Computed values

compound, system, functional, remark, result
otherwise uncovered (110) surface of GaSb, "reaction Al(CH3)2* → AlCH3* + CH3* (decomposition of an adsorbed fragment; the group's CH3 moves to a surface Ga atom that is bonded to its site, and its Al atom bonds to a surface Ga atom that is bonded to its site) at two bonded surface atoms (Ga-CH3 and Sb-Al(CH3)2), 1.58 nm² simulation cell", rev-vdW-DF2//r2SCAN+rVV10, not checked against measurements; the surface rearranged as it relaxed, "reaction energy 0.47 eV; reaction energy (to the product, at the best site found) 0.32 eV"
elementary step SiI3OH* → SiI3* + OH* over Mo/Si-terminated MoSi2(110) (tetragonal phase), -, RPBE//rev-vdW-DF2, not checked against measurements, reaction energy (each species adsorbed separately) -0.02 eV
the reaction AlClF* → AlF* + Cl* on Al-terminated Ni2Al3(10-11), -, optB88-vdW//rev-vdW-DF2, this method puts whole depositions too far uphill, reaction energy (each species adsorbed separately) -0.38 eV
reaction Ni(tmeda)Cl2* + Zn* → Ni(tmeda)Cl* + ZnCl* on Ni(111), tmeda: tetramethylethylenediamine, RPBE//rev-vdW-DF2, this method puts whole depositions too far uphill, reaction energy (each species adsorbed separately) -1.22 eV
decomposition of adsorbed Ta(NH2)I3 to adsorbed Ta(NH)I3 and adsorbed H on the nitrogen-terminated (10-11) face of ε-TaN, -, optB88-vdW//rev-vdW-DF2, this method puts whole depositions too far uphill; a pose with a barely broken bond is lower, reaction energy (each species adsorbed separately) -0.10 eV
breakdown of CH2NH already adsorbed on Co/Si-terminated CoSi2(110) into CH2* and NH*, -, r2SCAN+rVV10//rev-vdW-DF2, not checked against measurements, reaction energy (each species adsorbed separately) -0.91 eV
the reaction AlH(Me-amd)* → Al(Me-amd)* + H* on Al/Cu-terminated η2-CuAl(001) (axes b < c < a), "Me-amd: N,N'-dimethylacetamidinate", optB88-vdW//rev-vdW-DF2, this method puts whole depositions too far uphill, reaction energy (each species adsorbed separately) 0.68 eV
F-terminated m-HfO2(-111) (18.3 F nm⁻²), "ligand transfer F* + B(OCH3)3 → OCH3* + BF(OCH3)2, which hands OCH3 to a top Hf atom (originally bonded to 5 F and 3 O), in-plane supercell area: 1.31 nm2", r2SCAN+rVV10, "not checked against measurements; other bonds change too; the starting site has a lower form; the surface is metastable, as it has a lower form", "reaction energy (from the separated reactants to the adsorbed products, before desorption) -0.53 eV"
H/Ge(100)-(2×1) with H-Ge-Ge-H dimers, "etch step (*Ge)GeCl3 → *GeCl + GeCl2(g) (GeCl2 leaving; once the site has reacted with 2 HCl), lateral cell size: 1.28 nm²", rev-vdW-DF2//r2SCAN+rVV10, r2SCAN+rVV10 missed its lab check on desorption; may include the relief of strain in an etched pit, reaction energy (to the separated products) 0.91 eV; desorption energy of the gaseous product 0.61 eV
Hf(NH3)I4* → Hf(NH2)I4* + H* on Hf/N-terminated HfN(100), -, r2SCAN+rVV10//rev-vdW-DF2, this method puts whole depositions too far uphill, reaction energy (each species adsorbed separately) -0.66 eV
a-HfAl2O5, "reaction Al-O + HCl → Al-Cl + H-O of one molecule with one Al-O bond, single site picked for low TS energy, d(Al–O) = 1.99 Å, attacked Al coordination 5 O, leaving O coordination 2 Al + 1 Hf, angles to the bond at that O = 86°, 130°", PBE0-D3(BJ) on r2SCAN+rVV10 geometries, the same calculation in r2SCAN+rVV10 missed its lab check on reaction energies; a learned potential made the glass; other bonds change too; the search is unsure in glasses with a metal; the molecule falls apart with no barrier, "reaction energy (from the free gas and the empty glass, negative if favourable) -0.55 eV"
reaction Ti(CH3)2Cp2* + H* → Ti(CH3)Cp2* + CH4* on Si/Ti-terminated C54-TiSi2(131) (axes a < b < c), -, RPBE//rev-vdW-DF2, "this method puts whole depositions too far uphill; an adsorbate's ring lies on the surface, and has nearly left its metal", reaction energy (each species adsorbed separately) -1.00 eV
"non-crystalline Si2N2O with functional groups at areal densities of 1.7 nm⁻² (NH2), 3.4 nm⁻² (OH) and 3.4 nm⁻² (NH)", "etch step (*N)(*O)2Si(NH2) + HF(g) + HF(g) → (*O)2SiF(NH2) + *NH + HF(g) (HF breaking the Si-N back bond, with a second HF as the proton's relay), 1.18 nm² slab cell, reaction at the Si with starting bonds of 1.63 and 1.64 Å to O and 1.71 and 1.72 Å to N, of which the 1.72 Å one is cleaved", r2SCAN+rVV10, "not checked against measurements; its edge-sharing tetrahedra may be unusually reactive; one patch of a glass that a learned potential made; one site of one small amorphous model; the surface is metastable, as it has a lower form", "reaction energy (from the separated reactants to the separated products) -0.56 eV; reaction energy (from the separated reactants to the adsorbed products, before desorption) -1.14 eV; desorption energy of the gaseous product 0.59 eV"
reaction AlH2(Cp)* → AlH2* + (Cp)* on Al-terminated D023-ZrAl3(110), -, rev-vdW-DF2, this method puts whole depositions too far uphill, reaction energy (each species adsorbed separately) 0.41 eV
tetragonal SrTiO3(001) exposing a bare TiO2 surface plane, "etch step *OH + *OH → *O + H2O(g) (H2O forming from OH and a neighbouring OH; once the site has reacted with 2 HCl), in-plane supercell area: 1.21 nm2", RPBE//r2SCAN+rVV10, not checked against measurements; the initial surface may have a lower form, "reaction energy (to the separated products) 0.98 eV; reaction energy (to the adsorbed products, before desorption) 0.57 eV"
the reaction Co(CO)2* → Co(CO)* + CO* on Al/Co-terminated CoAl(110) precovered with 13.2 Al per nm², 0.91 nm² cell, r2SCAN+rVV10//rev-vdW-DF2, this method puts whole depositions too far uphill; the slab's lower magnetic state isn't used, reaction energy (each species adsorbed separately) -0.62 eV
CH3CHCH2* → CH3CHCH* + H* step on the (101) face of Al/Cu-terminated θ-CuAl2, -, RPBE//rev-vdW-DF2, not checked against measurements, reaction energy (each species adsorbed separately) -0.28 eV
reaction Si2H6* → SiH3SiH2* + H* on Si-terminated NbSi2(10-12) precovered with 3.9 N(CH3)2 per nm², periodic surface cell of 1.53 square nanometres, r2SCAN+rVV10//rev-vdW-DF2, "not checked against measurements; the layer rearranges into a higher form than its reference, and a lower one may exist; an adsorbed state may be short-lived; the surface itself rearranges", reaction energy (each species adsorbed separately) -1.23 eV
"BPSG (Si28B6P4O75 model, Si:B:P = 14:3:2)", "reaction P-O + H2S → P-SH + H-O of one molecule with one P-O bond, one typical site, d(P–O) = 1.59 Å, ∠P–O–Si = 129°, attacked P coordination 4 O, leaving O coordination 1 P + 1 Si", r2SCAN on r2SCAN+rVV10 geometries, the same calculation in r2SCAN+rVV10 missed its lab check on reaction energies; the glass is a bond-switching model, "reaction energy (from the free gas and the empty glass, negative if favourable) 0.95 eV"
"amorphous SiO2 of ordinary density, built by bond switching", "reaction Si-O + HCl → Si-Cl + H-O of one molecule with one Si-O bond, at one 1.62 Å bond picked as typical, with the attacked Si bonded to 4 O, and the leaving O to 2 Si at an angle of 156° to the bond", rev-vdW-DF2 on r2SCAN+rVV10 geometries, the same calculation in r2SCAN+rVV10 missed its lab check on reaction energies; the glass is a bond-switching model; the attacked bond doesn't fully break, "reaction energy (from the free gas and the empty glass, negative if favourable) 1.25 eV"
RhO(acac)* → Rh(acac)* + O* on the Rh(100) surface, acac: acetylacetonate, r2SCAN+rVV10//rev-vdW-DF2, this method puts whole depositions too far uphill, reaction energy (each species adsorbed separately) 0.09 eV
the reaction H2* + Cl* → HCl* + H* on Co/Si-terminated CoSi(100) precovered with 8.5 Cl per nm², 1.17 nm² cell, optB88-vdW//rev-vdW-DF2, "not checked against measurements; the surface itself rearranges; the layer rearranges into a higher form than its reference, and a lower one may exist", reaction energy (each species adsorbed separately) -0.36 eV
"dissociation of adsorbed HCOOH into adsorbed HCO and adsorbed OH on Ru(0001) bearing 1.3 1,3-cyclohexadiene molecules per nm²", "1.59 nm² cell, chd: 1,3-cyclohexadiene", RPBE//rev-vdW-DF2, not checked against measurements; an adsorbed state may be short-lived; the search may have missed a lower arrangement of the layer, reaction energy (each species adsorbed separately) -0.22 eV
"SiCl3OCH3(ads) → SiCl2OCH3(ads) + Cl(ads) on clean Si-terminated ZrSi2(021), axes c < a < b", -, optB88-vdW//rev-vdW-DF2, "not checked against measurements; an adsorbed state has a lower form, perhaps behind a barrier", reaction energy (each species adsorbed separately) -1.79 eV
hydroxylated hexagonal-phase La2O3 (0001) (OH coverage = 10.0 nm⁻²), "reaction O-H* + O-TiCl3* → (O)2TiCl2* + HCl (later ligand exchange; following O-H* + TiCl4 → O-TiCl3* + HCl; the grafted Ti is bonded to one O and two OH of the surface), 1.20 nm² simulation cell", RPBE//r2SCAN+rVV10, not checked against measurements, reaction energy (to the separated products) 0.64 eV
*SiF2 → *SiF + *F over Pt(111), -, rev-vdW-DF2, not checked against measurements, reaction energy (each species adsorbed separately) 1.65 eV
(100) surface of Si0.5Ge0.5 in the 2×1 reconstruction with one H at each end of every dimer, "etch step (*Ge)(*Si)(*SiH)GeH + H(g) → (*Ge)(*SiH)GeH2 + *Si• (H• breaking the Ge-Si back bond, from the Ge side), at a site with one Ge that starts bonded to H at 1.54, Si at 2.40, Si at 2.46 and Ge at 2.44 Å, whose 2.40 Å bond breaks, 1.22 nm² cell", RPBE//r2SCAN+rVV10, not checked against measurements; one random arrangement of the alloy, reaction energy (from the separated reactants to the product) -0.81 eV
Re(0001) with 3.8 Br per nm² on its terrace, "etch step *ReBr3 + *Br → ReBr4(g) (the Re is an adatom, and takes Br from the terrace), 1.05 nm² cell", rev-vdW-DF2//r2SCAN+rVV10, not checked against measurements; other bonds change too, "reaction energy (to the adsorbed products, before desorption) 0.01 eV"
Ta(110) with 0.8 F per nm² on its terrace, "etch step *TaF3 + *F → TaF4(g) (the Ta is an adatom, and takes F from the terrace), 1.23 nm² cell", RPBE//r2SCAN+rVV10, not checked against measurements; its electronic state is in doubt; the open-shell product is less sure, reaction energy (to the separated products) 1.96 eV
reaction Cu(P(CH3)3)(Cp)* + H* → Cu(P(CH3)3)* + CpH* on Cu(111), -, RPBE//rev-vdW-DF2, this method puts whole depositions too far uphill, reaction energy (each species adsorbed separately) -0.10 eV
*CCCH2CHC(O)O → *CCCH2CC(O)O + *H over Ir(100), -, r2SCAN+rVV10//rev-vdW-DF2, not checked against measurements, reaction energy (each species adsorbed separately) -0.23 eV
Al(CH3CH(CH2)CH3)(Cp)* → Al(Cp)* + CH3CH(CH2)CH3* at the Al-terminated NiAl(100) surface, -, optB88-vdW//rev-vdW-DF2, "this method puts whole depositions too far uphill; an adsorbate's ring lies on the surface, and has nearly left its metal", reaction energy (each species adsorbed separately) -0.33 eV